First-principles data

aqueous-phase scission of the silicon–oxygen bond in SiF₃-OSi(OH)₃ (a molecular model for SiO₂) by H₃PO₄, extra explicit waters: 4, etchant: 1 M, mechanism: associative by ωB97M-V/C-PCM//B3LYP-D4 (remark: this method missed its lab check; the vibrations don't confirm a saddle) => relative Gibbs energy of transition state 5 (Si–O scission, 25 °C, separated reactants = 0) 52.7 kJ/mol
rupture of the Si–N linkage of Si(NH₂)₃–N(SiH₃)₂ (a molecular model of silicon nitride) by H₃PO₄ and H₃O⁺ acting together in water, 1 M pre-complexed etchant, +3 explicit H2O, associative route by PBE0-D3(BJ)/SMD//B3LYP-D4 (remark: this method missed its lab check) => Gibbs free energy of the fifth transition state (3 H transfers) relative to the separated reactants at 25 °C -84.3 kJ/mol
H₃PO₄-promoted Si–N hydrolysis of the silicon nitride model cluster Si(NH₂)₃-N(SiH₃)₂ in water, extra explicit waters: 3, etchant: 1 M, mechanism: associative by PBE0-D3(BJ)/SMD//B3LYP-D4 (remark: this method missed its lab check; in ωB97M-V/SMD it lies below a neighboring minimum, so is no barrier from that side) => free energy ΔG at 25 °C of transition state 5 (transfer of hydrogen) relative to the free reactants -53.9 kJ/mol